Computed values

Ga4AlAsSb4 (space group Cm) by PET-OMat-S+D3(BJ) (machine-learned potential) → formation energy per atom -0.12 eV/atom
ordered In0.125Ga0.875P0.75As0.25 (space group Cm) by N12 → formation energy per atom -0.37 eV/atom
TaMo2BC (space group Pmc2_1) by DFT (LDA) (remark: doubtful: it includes the strain energy of another functional's geometry) → formation energy per atom -0.13 eV/atom
Ta4GaC3 (space group P6_3/mmc) by r2SCAN+D3(BJ) → formation energy per atom -0.71 eV/atom
MnAsS4 (space group C2/m), sheet, 1 layer by PET-OMat-S (machine-learned potential) (remark: doubtful: it includes the strain energy of another functional's geometry) → formation energy per atom -0.32 eV/atom
Ga2B3N3As2 (space group Cm) by r2SCAN-L (remark: doubtful: it includes the strain energy of another functional's geometry) → formation energy per atom -0.08 eV/atom
Cu3In (space group I4/mmm) by DFT-HSE06 (remark: doubtful: it includes the strain energy of another functional's geometry) → formation energy per atom -0.04 eV/atom
MgSc4AgZn2 (space group R-3m) by DFT-PBEsol → formation energy per atom -0.26 eV/atom
Ti3Ge (space group Cmcm) by WC (remark: doubtful: it includes the strain energy of another functional's geometry) → formation energy per atom -0.47 eV/atom
NbNiSi (space group Pnma) by DFT-HSE06 (remark: doubtful: it includes the strain energy of another functional's geometry) → formation energy per atom -0.80 eV/atom
ordered PbSnTe0.5S1.5 (space group P4/mmm) by DFT-r2SCAN → formation energy per atom -0.41 eV/atom
Sr4Sn2Bi5 (space group P2/m) by DFT-r2SCAN → formation energy per atom -0.68 eV/atom
BeCd3SeTe3 (space group Cm) by BLYP (remark: doubtful: it includes the strain energy of another functional's geometry) → formation energy per atom -0.47 eV/atom
BaPdGa (space group P2_13) by DFT-PBEsol → formation energy per atom -0.64 eV/atom
Ca2SnS4 (space group Pbam) by DFT-HSE06 → formation energy per atom -1.47 eV/atom
Hf4TiMoSi4 (space group P4/m) by vdW-DF-C09 (remark: doubtful: it includes the strain energy of another functional's geometry) → formation energy per atom -0.83 eV/atom
Sr6AsP2At3 (space group C2/m) by AM05 (remark: doubtful: it includes the strain energy of another functional's geometry) → formation energy per atom -1.41 eV/atom
Zn2SnO4 (space group Cmmm) by DFT-r2SCAN → formation energy per atom -1.71 eV/atom
quaternary Heusler MnRhCoSn (space group F-43m) by DFT-HSE06 (remark: doubtful: it includes the strain energy of another functional's geometry) → formation energy per atom -0.54 eV/atom
LaAg2Al2 (space group P4/nmm) by DFT-PBEsol → formation energy per atom -0.38 eV/atom
Mg3La4Sc (space group P4/mmm) by DFT-PBEsol → formation energy per atom -0.04 eV/atom
Sc4AsTeSe3 (space group Cm) by PET-OMAD-S (machine-learned potential) → formation energy per atom -1.50 eV/atom
Fe3Ni2 (space group Pmna) by BEEF-vdW (remark: doubtful: it includes the strain energy of another functional's geometry) → formation energy per atom 0.02 eV/atom
Cs3Ag2I (space group C2/c) by DFT-HSE06 → formation energy per atom -0.50 eV/atom